Crystal	Symmetry	System	Theory	Remark	Result
α-quartz silicon(IV) oxide	#154	potassium–carbon defect pair (Kᵢ–C(O)), net spin 2 μB at charge +1 and 1 μB at charge 0, in a metastable form at charge 0	DD-r²SCAN	such values missed their lab check	vertical PL energy, conduction band electron captured by the defect at q = +1 3.33 eV; E_abs for electron photoemission to the conduction band from q = 0 (vertical) 5.87 eV; E_em^vert (h⁺ capture, initial q = 0) 4.71 eV; Franck-Condon photoionization energy for hole release from charge +1 7.25 eV
beta-Si3N4	P63/m	vacancy of N next to interstitial H, on the N site with 3 Si neighbours at a mean 1.73 Å, net spin 1 μB at charge +1 and 0 μB at charge 0, in a metastable form at charge +1	r2SCAN meta-GGA	one charge is never the lowest (negative U); such energies were too low in their lab check	vertical PL energy, conduction band electron captured by the defect at q = +1 3.11 eV; Franck-Condon photoionization energy for hole release from charge +1 1.88 eV
wurtzite gallium mononitride	-	vacancy–germanium defect pair (VGa–GeGa), net spin 3 μB at charge +1 and 2 μB at charge 0	HSE06 hybrid DFT	the spin is unsure; such energies were too low in their lab check	vertical PL energy, conduction band electron captured by the defect at q = +1 1.76 eV; E_abs for electron photoemission to the conduction band from q = 0 (vertical) 2.82 eV; E_em^vert (h⁺ capture, initial q = 0) 0.39 eV; Franck-Condon photoionization energy for hole release from charge +1 1.45 eV
ordered Hf₀.₅Zr₀.₅O₂	#7	sulfur substituting for oxygen (SO), on the O site with 2 Hf + 1 Zr neighbours at a mean 2.11 Å, net spin 1 μB at charge +3 and 0 μB at charge +2, in a metastable form at charge +2	HISS	one charge is never the lowest (negative U); such values missed their lab check	vertical PL energy, conduction band electron captured by the defect at q = +3 3.36 eV; E_abs for electron photoemission to the conduction band from q = +2 (vertical) 6.48 eV
anatase titanium(IV) oxide	#141	bismuth substituting for titanium (BiTi), net spin 1 μB at charge 0 and 0 μB at charge -1	DD-r²SCAN	one charge is never the lowest (negative U); the host also self-traps holes; such values missed their lab check	E_em^vert (h⁺ capture, initial q = -1) 1.63 eV; Franck-Condon photoionization energy for hole release from charge 0 3.45 eV
InGaZnO4	P2/m	Sn on Ga's site next to a vacancy of Ga, with its cations ordered, net spin 1 μB at charge -1 and 0 μB at charge -2	HISS	one charge is never the lowest (negative U); such values missed their lab check	vertical PL energy, conduction band electron captured by the defect at q = -1 0.76 eV; E_abs for electron photoemission to the conduction band from q = -2 (vertical) 3.36 eV; E_em^vert (h⁺ capture, initial q = -2) 0.68 eV; Franck-Condon photoionization energy for hole release from charge -1 3.29 eV
alpha-Al2O3	R-3c	interstitial Mo, net spin 2 μB at charge +2 and 1 μB at charge +1	DD-r²SCAN	such values missed their lab check	vertical PL energy, conduction band electron captured by the defect at q = +2 2.66 eV; E_abs for electron photoemission to the conduction band from q = +1 (vertical) 5.00 eV; E_em^vert (h⁺ capture, initial q = +1) 5.15 eV; Franck-Condon photoionization energy for hole release from charge +2 7.49 eV
zinc-blende ZnS	#216	antisite sulfur on the zinc sublattice (SZn), net spin 0 μB at charge +2 and 1 μB at charge +1	HSE06 hybrid DFT	the spin is unsure; a lower electronic state was found; such energies were too low in their lab check	vertical PL energy, conduction band electron captured by the defect at q = +2 1.90 eV; Franck-Condon photoionization energy for hole release from charge +2 1.48 eV
monoclinic hafnium(IV) oxide	#14	vacancy–vacancy defect pair (VO–VO), on the O site with 4 Hf neighbours at a mean 2.20 Å and the O site with 4 Hf neighbours at a mean 2.20 Å, net spin 0 μB at charge -2 and 1 μB at charge -3	r2SCAN meta-GGA	the spin is unsure; one charge would lose its carrier to a band; the host also self-traps holes; such energies were too low in their lab check	E_em^vert (h⁺ capture, initial q = -3) 4.30 eV
m-zirconium(IV) oxide	-	iridium substituting for zirconium (IrZr), net spin 3 μB at charge +2 and 2 μB at charge +1	DD-r²SCAN	the spin is unsure; such values missed their lab check	vertical PL energy, conduction band electron captured by the defect at q = +2 3.70 eV; E_abs for electron photoemission to the conduction band from q = +1 (vertical) 5.43 eV
MgO	Fm-3m	Ag on Mg's site, net spin 1 μB at charge 0 and 0 μB at charge -1	DD-r²SCAN	such values missed their lab check	vertical PL energy, conduction band electron captured by the defect at q = 0 3.53 eV; E_abs for electron photoemission to the conduction band from q = -1 (vertical) 6.31 eV; E_em^vert (h⁺ capture, initial q = -1) 2.31 eV; Franck-Condon photoionization energy for hole release from charge 0 5.10 eV
2H-aluminium nitride	-	vacancy–vacancy defect pair (VN–VAl), net spin 1 μB at charge +3 and 0 μB at charge +2, in a metastable form at charge +2	HSE06 hybrid DFT	the spin is unsure; may be a broken-symmetry spin state; such energies were too low in their lab check	vertical PL energy, conduction band electron captured by the defect at q = +3 4.52 eV; Franck-Condon photoionization energy for hole release from charge +3 1.08 eV
cubic yttrium sesquioxide	#206	bismuth substituting for yttrium (BiY), on the Y site with 6 O neighbours at a mean 2.28 Å, net spin 1 μB at charge -1 and 0 μB at charge -2, in a metastable form at charge -1	HSE06 hybrid DFT	one charge is never the lowest (negative U); the host also self-traps holes; such energies were too low in their lab check	E_em^vert (h⁺ capture, initial q = -2) 3.30 eV; Franck-Condon photoionization energy for hole release from charge -1 5.61 eV
β-Ga2O3	C2/m	Se on O's site, on the O site with 3 Ga neighbours at a mean 1.91 Å, net spin 0 μB at charge +4 and 1 μB at charge +3, in a metastable form at charge +4	r2SCAN meta-GGA	it has rearranged away from the named sites; one charge is never the lowest (negative U); an unsure charge correction; such energies were too low in their lab check	vertical PL energy, conduction band electron captured by the defect at q = +4 0.53 eV
3C-carborundum	#216	silver substituting for silicon (AgSi), net spin 2 μB at charge +1 and 3 μB at charge 0	DD-r²SCAN	such values missed their lab check	vertical PL energy, conduction band electron captured by the defect at q = +1 1.90 eV; E_abs for electron photoemission to the conduction band from q = 0 (vertical) 2.30 eV; E_em^vert (h⁺ capture, initial q = 0) 0.30 eV; Franck-Condon photoionization energy for hole release from charge +1 0.71 eV
bixbyite In2O3	Ia-3	Ti on In's site next to a vacancy of In, on the In site with 6 O neighbours at a mean 2.18 Å and the In site with 6 O neighbours at a mean 2.19 Å, net spin 1 μB at charge +1 and 0 μB at charge 0	HISS	one charge is never the lowest (negative U); the host also self-traps holes; such values missed their lab check	E_em^vert (h⁺ capture, initial q = 0) 0.75 eV